formula	symmetry	system	method	remark	top optical phonon [cm-1]
tetragonal PdPtRu2	P4/mmm	in the Fe2PtPd lattice	SevenNet-0 (machine-learned potential)	without LO-TO splitting	211